First-principles data

## atomic H adsorbed on fluorinated hexagonal La2O3(0001), with 15.0 F per nm², adsorbate loading of 0.83 per nm²
r2SCAN+rVV10 results
remark: one of several forms of this termination; the surface is metastable, as it has a lower form
min. d(H–La), adsorbate H to surface La: 2.54 Å
min. d(H–O), adsorbate H to surface O: 0.99 Å